Calculated properties

VWS₃Se (space group P3m1), external pressure of 6 GPa / MS-PBEl / calculated E_gap: 0.00 eV
SnGe₃Se₂Te₂ (space group R3m), -0.75% axial strain in the [1-100] direction / HSE / calculated E_gap: 0.57 eV
HfCoSi (space group Pnma), +2% biaxial (010) strain at constant perpendicular cell length / r²SCAN / calculated E_gap: 0.00 eV
MgTaCo4Ga2 (space group P4/mmm), +2.25% uniaxial strain along [110], other dimensions held / r²SCAN / calculated E_gap: 0.00 eV
WAs (space group Cmcm), +3% biaxial strain in the (001) plane, other dimensions held / HSE / calculated E_gap: 0.00 eV
GaVO4 (space group Cmmm) / DD-RSH-CAM / calculated E_gap: 2.45 eV
C₆FI₂N₃O₆ (space group C2) / HSE06+D3(BJ) / calculated E_gap: 2.78 eV
Cu₂MoSe₄ (space group I-42m) / HSE / calculated E_gap: 1.55 eV
Ni2RhAl4 (space group R-3m), on the lattice of Ir2RhAl4 / HSE / calculated E_gap: 0.00 eV
Sn₄SO₇ (space group R3) / HSE / calculated E_gap: 1.49 eV
MgCdZn₂O₄ (space group R3m), +3% biaxial (11-20) strain at constant perpendicular cell length / GGA-PBEsol / calculated E_gap: 0.27 eV
Ti₃C₂Si MAX phase, +3% biaxial (10-10) strain at constant perpendicular cell length / HSE / calculated E_gap: 0.00 eV [experiment: unstrained Ti3C2Si (P63/mmc): band gap 0 eV (a metal, no gap)]